Calculated properties

Task: estimate the r²SCAN result for Sm3Si6N11 (P4bm, #100).
Answer: electronic permittivity 4.99, ionic permittivity 8.16, refractive index 2.23, birefringence 0.063, reflectance below the gap 0.145 and electronic polarisability 33.1 Å³ per formula unit

Q: What does r2SCAN+rVV10 give for MgZnSe2 (Pmn21) (at 600 K)?
A: The lattice thermal conductivity is 5.6 W/(m K), the isotopically pure lattice thermal conductivity is 5.7 W/(m K), the lattice thermal conductivity in 100 nm grains is 3.5 W/(m K), the lattice thermal diffusivity is 3.3 mm²/s, the isochoric heat capacity is 1.68 MJ/(m³ K) and the heat capacity weighted anharmonic linewidth percent of frequency is 2.5.

Q: What does r2SCAN+rVV10 give for BaSrMgTe3 (Pnma) (at 600 K)?
A: The median free path (heat carriers) is 6.2 nm, the median speed (heat carriers) is 1.7 km/s and the median lifetime (heat carriers) is 3.6 ps.

Task: estimate the r2SCAN+U result for Cr3(PO4)2 (P21/c, #14) (calculated at 600 K).
Answer: lattice thermal conductivity within one 100 nm grain (a) 2.4 W/(m K), lattice thermal conductivity within one 100 nm grain (b) 2.4 W/(m K) and lattice thermal conductivity within one 100 nm grain (c) 2.8 W/(m K)

Task: estimate the r2SCAN with spin–orbit coupling result for holes in the valence band of Sc6MoO12 (R-3, #148).
Answer: Seebeck coefficient at 900 K (doping 1e+18 per cm³) 840 μV/K, Seebeck coefficient at 900 K (doping 1e+19 per cm³) 642 μV/K, Seebeck coefficient at 900 K (doping 1e+20 per cm³) 444 μV/K and Seebeck coefficient at 900 K (doping 1e+21 per cm³) 249 μV/K

Q: What does r2SCAN+rVV10 give for SrCaZnAs2 (Cmc21, #36)?
A: The rms displacement along one axis at 298 K (Sr) is 0.110 Å, the rms displacement along one axis at 298 K (Ca) is 0.096 Å, the rms displacement along one axis at 298 K (Zn) is 0.105 Å and the rms displacement along one axis at 298 K (As) is 0.092 Å.

Q: What does r²SCAN give for CaAlF5 (P21/c) (remark: without LO-TO splitting)?
A: The top optical phonon is 754 cm⁻¹.

Task: estimate the PBEsol with spin–orbit coupling result for CaMg2Au4 (I4/mmm, #139).
Answer: resistivity at 300 K (a) 10 μΩ cm and resistivity at 300 K (c) 15 μΩ cm